First-principles data

Task: estimate the PBEsol on HSE06 geometries result for an In_Hf-Si_Hf pair in baddeleyite-type hafnium oxide (charge 0, spin 1/2, about C1 symmetry, nucleus: Hf with 7 O at 2.03 to 2.25 Å, 2.22 Å from the atom with the most spin) (remark: a lower, rearranged state exists; the isotropic part lacks core polarization).
Answer: isotropic ¹⁷⁷Hf hyperfine coupling a -16.1 MHz and axial ¹⁷⁷Hf hyperfine coupling b (A∥ = a + 2b) 0.49 MHz